Simulation summary

Compound; Symmetry; Case; Theory; Calculated band gap [eV]; observed
tetragonal Ag3Al; No. 139; -; rev-vdW-DF2; 0.00; -
orthorhombic HfTiGe4; No. 38; -2.4% biaxial strain in the (001) plane; HISS+SOC; 0.00; -
orthorhombic Rb2KNaAu4Se2S2; No. 44; -; HSE06; 2.58; -
monoclinic NaLi3B2F10; No. 12; +1% biaxial strain in the (001) plane; evGW0@r²SCAN; 12.59; -
tetragonal KRb3Pt2H4; No. 115; -2.4% uniaxial strain along [100], other dimensions held; ωB97X; 6.84; -
hexagonal Pd6Ge2Si; No. 189; -; HSE06; 0.00; -
cubic Ti2PdAu; No. 225; on the lattice of Sc2PdAu; HSE12s; 0.00; -
triclinic Ag4Sn2SeS3Te2; No. 1; -; r²SCANh; 1.10; -
rhombohedral InGa2Al2N5; No. 160; -; GW (G0W0@HSE06); 2.45; -
SnSeTe; P-3m1; on the lattice of PtSeTe; HSE06; 0.00; -
LiK2AlCl6; Fm-3m; -; HSE06; 5.55; -
tetragonal SrRhGa; No. 129; -0.75% biaxial strain in the (001) plane; HISS; 0.00; -
orthorhombic Mg3CdO4; No. 47; on the lattice of Mg3ZnO4; DD-r²SCANH; 5.29; -
orthorhombic Mg2SiO4; No. 36; +2.4% biaxial strain in the (001) plane; HSE12; 6.83; unstrained Mg2SiO4 (forsterite, Pnma): band gap = 8.7 eV (300 K, normal-incidence specular reflectance)
rhombohedral SnSb2Te4; No. 166; -0.5% uniaxial strain along [1-100]; LC-ωPBE; 3.46; -
ScInGa2N4; I-4; on the lattice of YInGa2N4; r²SCAN; 1.97; -